First-principles data

formula; space group; case; functional; remark; surface energy [J m-2]
V2HfB6 (10-10); No. 191; 9.1 Å thick film; mBEEF; doubtful: it includes the strain energy of another functional's geometry; 3.47
MoW2 (100); No. 139; 11.0 Å thick film; HSE; doubtful: it includes the strain energy of another functional's geometry; 4.39
BaNbRhAs2; I-4m2; (100) surface, 10.2 Å film; MACE-MPA-0 (machine-learned potential); -; 1.05
ZnCd3STe3 (11-20); No. 160; 4.4 Å thick film; optPBE-vdW; doubtful: it includes the strain energy of another functional's geometry; 0.28
CoPt2Ni2Si4; P3m1; (11-20) surface, 3.9 Å film; BEEF-vdW; doubtful: it includes the strain energy of another functional's geometry; 1.34
Ba3Mg2Zn; P4/mmm; (101) surface, 11.7 Å film; GGA-PBEsol; -; 0.54
BiHgAs (11-20); No. 160; 4.0 Å thick film; GGA-PBEsol; -; 0.36
Ga2Au2MgSr (10-10); No. 164; 15.4 Å thick film; r2SCAN+SOC; doubtful: it includes the strain energy of another functional's geometry; 1.18
Pt2Ni3Sn4; P3m1; (11-20) surface, 6.2 Å film; HSE; doubtful: it includes the strain energy of another functional's geometry; 1.18
SnIn2 (001); No. 12; 6.5 Å thick film; GGA-PBEsol; -; 0.42
Ca2Pd6Sb; C2/m; (100) surface, 9.5 Å film; GGA-PBEsol; -; 1.24
Zn2Hg2CdTe5 (010); No. 160; 4.5 Å thick film; GGA-PBEsol; -; 0.19
PtNi5; P4/mmm; (110) surface, 10.9 Å film; PET-OMat-S (machine-learned potential); -; 2.18
YGeBi (001); No. 63; 6.2 Å thick film; vdW-DF-cx; doubtful: it includes the strain energy of another functional's geometry; 1.04
HfZr2TiN4; P-6m2; (11-20) surface, 6.2 Å film; optB88-vdW; doubtful: it includes the strain energy of another functional's geometry; 2.67
Ti2Se; C2/m; (100) surface, 20.6 Å film; GGA-PBEsol; -; 1.06
Ir2RuW3 (101); No. 123; 10.7 Å thick film; vdW-DF-C09; doubtful: it includes the strain energy of another functional's geometry; 4.01
Ca5Mg; P-6m2; (11-20) surface, 5.7 Å film; r2SCAN+D3(BJ)-ATM; -; 0.59
InAuSb (11-20); No. 156; 12.2 Å thick film; LDA; doubtful: it includes the strain energy of another functional's geometry; 0.85
Zn2Au2MgSr (11-20); No. 164; 6.7 Å thick film; PET-OMAD-S (machine-learned potential); -; 0.90
TaBa2S2Se2 (100); No. 139; 7.2 Å thick film; r²SCAN; -; 0.61
Zn3Hg2Se4Te (010); No. 160; 4.2 Å thick film; r²SCAN; -; 0.21
CaNiSi2; Cmcm; (001) surface, 3.9 Å film; HSE; doubtful: it includes the strain energy of another functional's geometry; 1.29
NiRuW2 (100); No. 139; 5.7 Å thick film; r2SCAN+rVV10; -; 3.77